At the PBE0-D3(BJ)/SMD//B3LYP-D4 level, the aqueous oxidation of the Ge-Ge bond of Ge(OH)2-Ge on an edge of a ten-atom cage cut from germanium and capped with H, as on a (100) face (a cluster model of germanium) by peracetic acid (with 3 extra water molecules treated explicitly, 1 mol L⁻¹ etchant, oxidation via a multistep mechanism) (remark: this method missed its lab check) shows a Gibbs energy of the reactant complex relative to the separated reactants (25 °C) of 10.1 kJ/mol, a Gibbs energy of the first transition state relative to the separated reactants (Ge-O forms and 2 H transfers, 25 °C) of 71.5 kJ/mol, a Gibbs energy of the first intermediate relative to the separated reactants (adduct, 25 °C) of 68.1 kJ/mol, a Gibbs energy of the second transition state relative to the separated reactants (H transfer, 25 °C) of 68.8 kJ/mol, a Gibbs energy of the second intermediate relative to the separated reactants (adduct, 25 °C) of 35.1 kJ/mol and a Gibbs energy of the third transition state relative to the separated reactants (2 Ge-O bonds form, Ge-Ge breaks and O-O breaks, 25 °C) of 82.2 kJ/mol.

At the HSE06//r2SCAN+rVV10 level, the reaction H(surface) + HCl(g) → Cl(surface) + H2(g) on 4H-SiC(0001):H (1 ML H on the top Si layer) after substitution of 9.2 H nm⁻² by Cl (0.98 nm² surface cell) (remark: r2SCAN+rVV10 missed its lab check on metals; a rebuilt layer, which a real surface needn't reach; on the hexagonally stacked one of this polytype's two terraces) shows a mean reaction energy (from zero up to this coverage) of -0.40 eV and a mean reaction energy (from 6.1 per nm² up to this coverage) of -0.02 eV.